First-principles data

Si self-diffusion in bulk diamond-cubic Si, charge state 0 / HSE06 hybrid DFT (remark: not checked against measurements) / migration barrier of the Si self-interstitial 0.32 eV